1. rhombohedral GeBi₂Se₂Te₂ [R3m, No. 160]: LDA (remark: doubtful: the gap is so narrow that the bands may be crossed or inverted) theoretical bandgap energy 0.04 eV
2. TiSSe [P3m1], sheet, 5 layers: r²SCAN+D3(BJ) cleaving energy 0.44 J/m^2